First-principles data

1. POF in Pna2_1: r2SCAN+SOC valence spin splitting 0.00 meV, conduction spin splitting 0.00 meV
2. ZnSb2 in P21/c: r2SCAN+SOC valence spin splitting 0.00 meV, valence spin splitting coefficient α 0.00 eV Å, conduction spin splitting 0.00 meV, conduction spin splitting coefficient α 0.00 eV Å
3. CaPbTi2O6 in Amm2: r2SCAN+SOC valence spin splitting 13 meV, conduction spin splitting 0.00 meV
4. AuAlTe2 in Ibam: r2SCAN+SOC valence spin splitting 0.00 meV, valence spin splitting coefficient α 0.00 eV Å, conduction spin splitting 0.00 meV, conduction spin splitting coefficient α 0.00 eV Å